DFT results

PET-OMat-S (machine-learned potential) run on NiV2TiSi2 (R-3m), -1.5% isotropic strain within the (0001) plane finished: E_strain = 3.043 meV atom⁻¹, average in-plane stress (σ_xx + σ_yy)/2 (tensile > 0) = -2.174 GPa
rigid-ion Morse (force field) run on Fe4BaO7 (P63/m), +1.5% [1-100] uniaxial strain (remark: not the ground state) finished: E_strain = 1.233 meV atom⁻¹, σ_uniaxial (tensile > 0) = 2.038 GPa
r2SCAN+D3(BJ) run on C4H5BrClN3 (P-1), +3% isotropic strain within the (001) plane finished: E_strain = 1.161 meV atom⁻¹, average in-plane stress (σ_xx + σ_yy)/2 (tensile > 0) = 0.468 GPa
WC run on SiC2N4 (Pn-3m), +3% isotropic strain within the (001) plane finished: E_strain = -1.343 meV atom⁻¹, average in-plane stress (σ_xx + σ_yy)/2 (tensile > 0) = -0.366 GPa
rVV10 run on C6H8B2O4 (P-1), +2.4% isotropic strain within the (010) plane finished: E_strain = 1.019 meV atom⁻¹, average in-plane stress (σ_xx + σ_yy)/2 (tensile > 0) = 0.718 GPa
DFT (r2SCAN) run on Zr2TiPd2Ni2As4 (Pm), -1.5% biaxial strain in the (001) plane finished: E_strain = 5.891 meV atom⁻¹, average in-plane stress (σ_xx + σ_yy)/2 (tensile > 0) = -3.768 GPa
DFT (r2SCAN) run on ordered GaAs0.2Sb0.8 (I-4), -0.75% isotropic strain within the (110) plane finished: E_strain = 1.213 meV atom⁻¹, average in-plane stress (σ_xx + σ_yy)/2 (tensile > 0) = -0.868 GPa
BEEF-vdW run on Zr2Hf2Se7Te (Pm), +1.5% [100] uniaxial strain finished: E_strain = 1.706 meV atom⁻¹, σ_uniaxial (tensile > 0) = 1.306 GPa
PET-OMat-S (machine-learned potential) run on In4Ag4Se5S3 (P1), -2% isotropic strain within the (001) plane finished: E_strain = 4.378 meV atom⁻¹, average in-plane stress (σ_xx + σ_yy)/2 (tensile > 0) = -1.222 GPa
PET-MAD-S 1.6 (machine-learned potential) run on Al2TaTi3N2 (P-3m1), -0.5% [11-20] uniaxial strain finished: E_strain = 0.288 meV atom⁻¹, σ_uniaxial (tensile > 0) = -1.319 GPa
DFT-PBEsol run on TaLa2LiO6 (P21/c), +2.4% shear deformation between [100] and [010] finished: E_strain = 1.092 meV atom⁻¹, σ_shear = 1.148 GPa
MACE-MPA-0 (machine-learned potential) run on Ga2B5N6P (R3m), -1% isotropic strain within the (0001) plane finished: E_strain = 2.295 meV atom⁻¹, average in-plane stress (σ_xx + σ_yy)/2 (tensile > 0) = -4.565 GPa